Calculated properties

Task: estimate the PET-OMat-S (machine-learned potential) result for Al3NiTi2 (space group R-3m).
Answer: incompressibility 127 GPa

Task: estimate the optB88-vdW result for Ag2I4Zn (space group P-42m).
Answer: incompressibility 17 GPa

Task: estimate the PBEsol result for Ca2Pd3Sb (space group R-3m).
Answer: formation energy per atom -0.80 eV per atom

Q: What does r2SCAN give for CdTe2Zn (space group P-4m2)?
A: The formation energy per atom is -0.55 eV per atom.

Task: estimate the PBEsol+D3(BJ) result for BeSTe2Zn2 (space group P6_3mc).
Answer: lowest ω_opt(Γ) (< 0 if imaginary) 31.16 cm⁻¹

Task: estimate the r2SCAN+D3(BJ)-ATM result for O6Sc2TiZn (space group R-3).
Answer: computed smallest direct gap 3.401 eV

Q: What does SOGGA give for Al2AsIn2N3 (space group Pm) (-3% equibiaxial strain in (001), other strain components zero)?
A: The computed bandgap is 0.00 eV.

Task: estimate the PBEsol result for zinc blende GeSn.
Answer: V/N 28.6 Å^3/atom

Task: estimate the PBEsol result for KNa4I5 (space group R-3m).
Answer: incompressibility 16 GPa

Task: estimate the LDA result for BaMgOPo (space group P63mc) (+2% biaxial strain in the (0001) plane).
Answer: E_strained − E_unstrained 6.336 meV/atom and ⟨σ_∥⟩ (tension positive) 1.831 GPa

Task: estimate the LDA result for FeIr3 (space group P4/mmm) (+3.6% equibiaxial strain in (110), other strain components zero).
Answer: net magnetization 0.00 Bohr magnetons per atom

Q: What does SOGGA11-X give for 1T-HfS2 (ε_[11-20] = -1.5%, uniaxial)?
A: The computed smallest direct gap is 4.510 eV.